DFT results

Q: What does r2SCAN+rVV10 give for the (11-20) surface of BaNiF6 (R-3m) (7.3 Å film)?
A: The ionization potential (IP) is 9.06 eV.

Q: What does r2SCAN+D3(BJ)-ATM give for a (110)-oriented surface of Bi$_2$SeO$_6$ (Ccce, #68) (slab thickness = 8.0 Å)?
A: The ionization potential (IP) is 6.85 eV.

Q: What does HSE give for the Cu$_\text{Ge}$ defect in a sheet of GeS (germanium monosulfide) (substituted fraction x = 1/16) (remark: doubtful)?
A: The ionization potential (IP) is 6.87 eV.

Task: estimate the HSE result for a sheet of WSTe.
Answer: ionization potential (IP) 5.33 eV

Task: estimate the r²SCAN result for a (11$\bar{2}$0)-oriented surface of GaBP$_2$ (P3m1, #156) (slab thickness = 8.7 Å).
Answer: ionization potential (IP) 5.38 eV

Q: What does GGA-PBEsol give for a (010)-oriented surface of HfIn$_2$SiO$_7$ (Cm, #8) (slab thickness = 4.4 Å)?
A: The ionization potential (IP) is 6.30 eV.

Task: estimate the GGA-PBEsol result for a (001)-oriented surface of LaTaO$_4$ (lanthanum tantalate) (I4$_1$/a, #88) (slab thickness = 11.5 Å).
Answer: ionization potential (IP) 6.86 eV

Task: estimate the HISS result for a (100)-oriented surface of KSnBr$_3$ (potassium tin tribromide) (Cmcm, #63) (slab thickness = 4.3 Å).
Answer: ionization potential (IP) 5.70 eV

Q: What does HSE give for a (001)-oriented surface of barium tin telluride Ba$_2$SnTe$_3$ (C2/c, #15) (slab thickness = 13.6 Å)?
A: The ionization potential (IP) is 4.26 eV.

Q: What does N12 give for a (010)-oriented surface of strontium tin telluride SrSn$_2$Te$_3$ (C2/m, #12) (slab thickness = 13.7 Å)?
A: The ionization potential (IP) is 4.65 eV.

Task: estimate the sX-LDA result for a (010)-oriented surface of ZnCd$_2$SeTe$_2$ (Cmc2$_1$, #36) (slab thickness = 7.6 Å).
Answer: ionization potential (IP) 6.04 eV

Q: What does DFT-LDA give for the (11-20) surface of InAl4As4Sb (R3m) (6.2 Å film)?
A: The ionization potential (IP) is 5.23 eV.

Q: What does r²SCAN give for a (001)-oriented surface of zinc antimonide ZnSb$_2$ (P2$_1$/c, #14) (slab thickness = 8.6 Å)?
A: The ionization potential (IP) is 4.69 eV.

Q: What does GGA-PBEsol give for a (11$\bar{2}$0)-oriented surface of AlGa$_3$P$_2$Sb$_2$ (R3m, #160) (slab thickness = 10.2 Å)?
A: The ionization potential (IP) is 4.83 eV.

Task: estimate the r²SCAN result for a (110)-oriented surface of tungsten aluminum oxide WAlO$_4$ (C2/m, #12) (slab thickness = 14.5 Å).
Answer: ionization potential (IP) 5.59 eV

Task: estimate the TASK result for a (100)-oriented surface of Na$_2$FrSbS$_4$ (I$\bar{4}$2m, #121) (slab thickness = 3.7 Å).
Answer: ionization potential (IP) 5.85 eV

Task: estimate the TASK result for a 2D sheet of WTe$_2$ (tungsten telluride) (P$\bar{6}$m2, #187) (N = 2 layers).
Answer: ionization potential (IP) 4.56 eV

Q: What does HISS give for the (010) surface of MgPb2SSe2 (Imm2) (5.9 Å film)?
A: The ionization potential (IP) is 4.87 eV.

Q: What does r²SCAN give for a (100)-oriented surface of Al$_4$GaN$_2$P$_3$ (I$\bar{4}$m2, #119) (slab thickness = 7.2 Å)?
A: The ionization potential (IP) is 4.83 eV.

Task: estimate the WC result for a (100)-oriented surface of Ge$_9$C (Imm2, #44) (slab thickness = 7.7 Å).
Answer: ionization potential (IP) 4.50 eV

Task: estimate the HSE06+D3 result for a freestanding sheet of monoclinic Mo₂SSeTe₂ (C2/m, monoclinic) (2 layers thick).
Answer: ionization potential (IP) 4.34 eV

Q: What does r²SCAN give for a (100) film of MgSnN2 (about 9 Å thick ({10-10} on the underlying hexagonal axes), with Ge for the outermost Sn)?
A: The ionization potential (IP) is 5.07 eV.

Task: estimate the WC result for a (010)-oriented surface of silver gold gallium fluoride Ag$_2$AuGaF$_6$ (C2/m, #12) (slab thickness = 8.5 Å).
Answer: ionization potential (IP) 6.54 eV

Task: estimate the r²SCAN result for a 2D sheet of Ge$_6$SnSe$_8$ (R$\bar{3}$, #148) (layer count 1).
Answer: ionization potential (IP) 5.63 eV

Task: estimate the GGA-PBEsol result for the (11-20) surface of Ca3N2 (P-3m1) (9.6 Å film).
Answer: ionization potential (IP) 2.92 eV

Task: estimate the HSEsol result for a sheet of SnBr2 (P-3m1) (1 layer).
Answer: ionization potential (IP) 7.05 eV

Q: What does r2SCAN+D3(BJ)-ATM+SOC give for the trigonal TlScGeBr₆(112̄0) surface (No. 149) (film thickness 14.0 Å)?
A: The ionization potential (IP) is 6.65 eV.

Q: What does TASK give for the (100) surface of Ga5P3As2 (Imm2) (7.8 Å film)?
A: The ionization potential (IP) is 5.47 eV.

Q: What does DFT-LDA give for a (010)-oriented surface of AlGa$_2$AsSe$_3$ (Cm, #8) (slab thickness = 7.7 Å) (remark: doubtful: the cells may differ in a second way, such as a distortion that only some of them made, so their differences needn't come from the stated change)?
A: The ionization potential (IP) is 5.90 eV.

Task: estimate the r²SCAN result for a (11$\bar{2}$0)-oriented surface of CdPb$_3$S$_2$Se$_2$ (R$\bar{3}$m, #166) (slab thickness = 10.4 Å).
Answer: ionization potential (IP) 4.88 eV

Q: What does r2SCAN+SOC give for the (010) surface of Cs2Al2P2S (C2/m) (7.9 Å film)?
A: The ionization potential (IP) is 4.01 eV.

Q: What does DFT-LDA give for a 2D sheet of tantalum tungsten molybdenum sulfide Ta$_2$W$_2$MoS$_{10}$?
A: The ionization potential (IP) is 6.00 eV.